Crystal & Symmetry & Case & Functional & Remark & Result \\
\hline
rhombohedral CuTaO3 & R-3, #148 & holes & r²SCAN + SOC & The undoped crystal's own electrons and holes change the coefficient by 10 μV/K or more up to 10¹⁸ per cm³ at 900 K, and the second set's often at heavier doping and lower temperature too. Those values hang on the gap, and on giving electrons and holes the same relaxation time. r2SCAN usually makes a gap too narrow. HSE06 gives these bands a gap of 2.93 eV; The holes are so heavy that they may hop rather than move in bands, which the calculation assumes & thermopower at 900 K for a doping level of 1e+18 cm⁻³ 594 μV K⁻¹; thermopower at 900 K for a doping level of 1e+19 cm⁻³ 728 μV K⁻¹; thermopower at 900 K for a doping level of 1e+20 cm⁻³ 533 μV K⁻¹; thermopower at 900 K for a doping level of 1e+21 cm⁻³ 334 μV K⁻¹ \\
monoclinic ZrMoO5 & C2/c, #15 & electrons & HSE06 + SOC & - & thermopower at 900 K for a doping level of 1e+18 cm⁻³ -703 μV K⁻¹; thermopower at 900 K for a doping level of 1e+19 cm⁻³ -505 μV K⁻¹; thermopower at 900 K for a doping level of 1e+20 cm⁻³ -310 μV K⁻¹; thermopower at 900 K for a doping level of 1e+21 cm⁻³ -134 μV K⁻¹ \\
tetragonal Pb9TiO11 & P4, #75 & electrons & r²SCAN + SOC & - & thermopower at 900 K for a doping level of 1e+18 cm⁻³ -598 μV K⁻¹; thermopower at 900 K for a doping level of 1e+19 cm⁻³ -402 μV K⁻¹; thermopower at 900 K for a doping level of 1e+20 cm⁻³ -217 μV K⁻¹; thermopower at 900 K for a doping level of 1e+21 cm⁻³ -84 μV K⁻¹ \\
hexagonal SrAs & P-62m, #189 & holes & r²SCAN + SOC & The undoped crystal's own electrons and holes change the coefficient by 10 μV/K or more up to 10¹⁸ per cm³ at 300 K, up to 10¹⁹ at 600 K and up to 10²⁰ at 900 K, and the second set's often at heavier doping and lower temperature too. Those values, of which some even have their sign reversed, hang on the gap, and on giving electrons and holes the same relaxation time. r2SCAN usually makes a gap too narrow. HSE06 gives these bands a gap of 0.55 eV & thermopower at 900 K for a doping level of 1e+18 cm⁻³ -164 μV K⁻¹; thermopower at 900 K for a doping level of 1e+19 cm⁻³ -73 μV K⁻¹; thermopower at 900 K for a doping level of 1e+20 cm⁻³ 197 μV K⁻¹; thermopower at 900 K for a doping level of 1e+21 cm⁻³ 85 μV K⁻¹ \\
beta-TeO2 & - & electrons & HSE06 + SOC & - & thermopower at 900 K for a doping level of 1e+18 cm⁻³ -697 μV K⁻¹; thermopower at 900 K for a doping level of 1e+19 cm⁻³ -499 μV K⁻¹; thermopower at 900 K for a doping level of 1e+20 cm⁻³ -304 μV K⁻¹; thermopower at 900 K for a doping level of 1e+21 cm⁻³ -130 μV K⁻¹ \\
cubic Sr2CaMoO6 & Fm-3m, #225 & holes & r²SCAN + SOC & - & thermopower at 900 K for a doping level of 1e+18 cm⁻³ 852 μV K⁻¹; thermopower at 900 K for a doping level of 1e+19 cm⁻³ 654 μV K⁻¹; thermopower at 900 K for a doping level of 1e+20 cm⁻³ 456 μV K⁻¹; thermopower at 900 K for a doping level of 1e+21 cm⁻³ 257 μV K⁻¹ \\
CaMgGeO4 & Pnma & electrons & r²SCAN + SOC & - & thermopower at 900 K for a doping level of 1e+18 cm⁻³ -532 μV K⁻¹; thermopower at 900 K for a doping level of 1e+19 cm⁻³ -335 μV K⁻¹; thermopower at 900 K for a doping level of 1e+20 cm⁻³ -154 μV K⁻¹ \\
δ-GaSe & - & electrons & r²SCAN + SOC & - & thermopower at 900 K for a doping level of 1e+18 cm⁻³ -685 μV K⁻¹; thermopower at 900 K for a doping level of 1e+19 cm⁻³ -488 μV K⁻¹; thermopower at 900 K for a doping level of 1e+20 cm⁻³ -295 μV K⁻¹; thermopower at 900 K for a doping level of 1e+21 cm⁻³ -128 μV K⁻¹ \\
In2GeTe4 & I-4 & electrons & HSE06 + SOC & - & thermopower at 900 K for a doping level of 1e+18 cm⁻³ -454 μV K⁻¹; thermopower at 900 K for a doping level of 1e+19 cm⁻³ -523 μV K⁻¹; thermopower at 900 K for a doping level of 1e+20 cm⁻³ -332 μV K⁻¹; thermopower at 900 K for a doping level of 1e+21 cm⁻³ -150 μV K⁻¹ \\
monoclinic TmMoO4Cl & C2/m, #12 & holes & hybrid DFT (HSE06) & - & thermopower at 900 K for a doping level of 1e+18 cm⁻³ 764 μV K⁻¹; thermopower at 900 K for a doping level of 1e+19 cm⁻³ 565 μV K⁻¹; thermopower at 900 K for a doping level of 1e+20 cm⁻³ 366 μV K⁻¹; thermopower at 900 K for a doping level of 1e+21 cm⁻³ 159 μV K⁻¹ \\
monoclinic AgAlTeS & Cc, #9 & holes & HSE06 + SOC & - & thermopower at 900 K for a doping level of 1e+18 cm⁻³ 752 μV K⁻¹; thermopower at 900 K for a doping level of 1e+19 cm⁻³ 554 μV K⁻¹; thermopower at 900 K for a doping level of 1e+20 cm⁻³ 358 μV K⁻¹; thermopower at 900 K for a doping level of 1e+21 cm⁻³ 170 μV K⁻¹ \\
β-TeI & C2/m & electrons & HSE06 + SOC & - & thermopower at 900 K for a doping level of 1e+18 cm⁻³ -588 μV K⁻¹; thermopower at 900 K for a doping level of 1e+19 cm⁻³ -411 μV K⁻¹; thermopower at 900 K for a doping level of 1e+20 cm⁻³ -216 μV K⁻¹; thermopower at 900 K for a doping level of 1e+21 cm⁻³ -61 μV K⁻¹ \\
cubic ZrV2O7 & Pa-3, #205 & holes & HSE06 + SOC & The holes are so heavy that they may hop rather than move in bands, which the calculation assumes & thermopower at 900 K for a doping level of 1e+18 cm⁻³ 834 μV K⁻¹; thermopower at 900 K for a doping level of 1e+19 cm⁻³ 636 μV K⁻¹; thermopower at 900 K for a doping level of 1e+20 cm⁻³ 438 μV K⁻¹; thermopower at 900 K for a doping level of 1e+21 cm⁻³ 238 μV K⁻¹ \\
TlSe-type In0.5Ga0.5Se & I4/mcm, #140 & holes & HSE06 + SOC & - & thermopower at 900 K for a doping level of 1e+18 cm⁻³ 8 μV K⁻¹; thermopower at 900 K for a doping level of 1e+19 cm⁻³ 43 μV K⁻¹; thermopower at 900 K for a doping level of 1e+20 cm⁻³ 166 μV K⁻¹; thermopower at 900 K for a doping level of 1e+21 cm⁻³ 57 μV K⁻¹ \\
Cu3ScS3 & R-3 & holes & HSE06 + SOC & - & thermopower at 900 K for a doping level of 1e+18 cm⁻³ 719 μV K⁻¹; thermopower at 900 K for a doping level of 1e+19 cm⁻³ 521 μV K⁻¹; thermopower at 900 K for a doping level of 1e+20 cm⁻³ 326 μV K⁻¹; thermopower at 900 K for a doping level of 1e+21 cm⁻³ 142 μV K⁻¹ \\
MgBeSn2As4 & I-4 & electrons & HSE06 + SOC & - & thermopower at 900 K for a doping level of 1e+18 cm⁻³ -559 μV K⁻¹; thermopower at 900 K for a doping level of 1e+19 cm⁻³ -364 μV K⁻¹; thermopower at 900 K for a doping level of 1e+20 cm⁻³ -192 μV K⁻¹; thermopower at 900 K for a doping level of 1e+21 cm⁻³ -105 μV K⁻¹ \\
MgCd2O3 & P-3m1 & electrons & r²SCAN + SOC & - & thermopower at 900 K for a doping level of 1e+18 cm⁻³ -438 μV K⁻¹; thermopower at 900 K for a doping level of 1e+19 cm⁻³ -248 μV K⁻¹; thermopower at 900 K for a doping level of 1e+20 cm⁻³ -92 μV K⁻¹ \\
Sb2O(SO4)(TeO3) & P-1 & electrons & r²SCAN + SOC & - & thermopower at 900 K for a doping level of 1e+18 cm⁻³ -755 μV K⁻¹; thermopower at 900 K for a doping level of 1e+19 cm⁻³ -556 μV K⁻¹; thermopower at 900 K for a doping level of 1e+20 cm⁻³ -358 μV K⁻¹; thermopower at 900 K for a doping level of 1e+21 cm⁻³ -159 μV K⁻¹ \\
27R-SiC & R3m & holes & HSE06 + SOC & - & thermopower at 900 K for a doping level of 1e+18 cm⁻³ 735 μV K⁻¹; thermopower at 900 K for a doping level of 1e+19 cm⁻³ 537 μV K⁻¹; thermopower at 900 K for a doping level of 1e+20 cm⁻³ 340 μV K⁻¹ \\
orthorhombic Ag2BO2F & Cmcm, #63 & holes & HSE06 + SOC & - & thermopower at 900 K for a doping level of 1e+18 cm⁻³ 769 μV K⁻¹; thermopower at 900 K for a doping level of 1e+19 cm⁻³ 571 μV K⁻¹; thermopower at 900 K for a doping level of 1e+20 cm⁻³ 372 μV K⁻¹; thermopower at 900 K for a doping level of 1e+21 cm⁻³ 173 μV K⁻¹ \\
triclinic Zn2(HPO3)2·5H2O & P-1, #2 & holes & r²SCAN + SOC & The holes are so heavy that they may hop rather than move in bands, which the calculation assumes & thermopower at 900 K for a doping level of 1e+18 cm⁻³ 798 μV K⁻¹; thermopower at 900 K for a doping level of 1e+19 cm⁻³ 600 μV K⁻¹; thermopower at 900 K for a doping level of 1e+20 cm⁻³ 401 μV K⁻¹; thermopower at 900 K for a doping level of 1e+21 cm⁻³ 200 μV K⁻¹ \\
rock salt YP & Fm-3m, #225 & holes & HSE06 + SOC & - & thermopower at 900 K for a doping level of 1e+18 cm⁻³ -20 μV K⁻¹; thermopower at 900 K for a doping level of 1e+19 cm⁻³ -19 μV K⁻¹; thermopower at 900 K for a doping level of 1e+20 cm⁻³ -6 μV K⁻¹; thermopower at 900 K for a doping level of 1e+21 cm⁻³ 52 μV K⁻¹ \\
Sn2O3 & C2/m & holes & HSE06 + SOC & - & thermopower at 900 K for a doping level of 1e+18 cm⁻³ 740 μV K⁻¹; thermopower at 900 K for a doping level of 1e+19 cm⁻³ 542 μV K⁻¹; thermopower at 900 K for a doping level of 1e+20 cm⁻³ 344 μV K⁻¹; thermopower at 900 K for a doping level of 1e+21 cm⁻³ 149 μV K⁻¹ \\
orthorhombic SrCuScS3 & Cmcm, #63 & electrons & r²SCAN + SOC & The undoped crystal's own electrons and holes change the coefficient by 10 μV/K or more up to 10¹⁸ per cm³ at 900 K, and the second set's often at heavier doping and lower temperature too. Those values hang on the gap, and on giving electrons and holes the same relaxation time. r2SCAN usually makes a gap too narrow. HSE06 gives these bands a gap of 1.88 eV & thermopower at 900 K for a doping level of 1e+18 cm⁻³ -622 μV K⁻¹; thermopower at 900 K for a doping level of 1e+19 cm⁻³ -437 μV K⁻¹; thermopower at 900 K for a doping level of 1e+20 cm⁻³ -246 μV K⁻¹; thermopower at 900 K for a doping level of 1e+21 cm⁻³ -96 μV K⁻¹ \\